{"compound": "interstitial nitrogen near the interface of SiO2 on Si3N4", "system": "1.3 Å deep in a-Si3N4 from interface 1, coordination 1 N + 1 Si (q = +1), 1 N + 2 Si (q = -1)", "method": "r²SCAN", "remark": "one site in one model; the glass itself may hold the carrier; the same calculation in HSE06 missed its lab check", "thermodynamic transition level ε(+1/0) relative to the valence band maximum of amorphous Si3N4 [eV]": 0.05}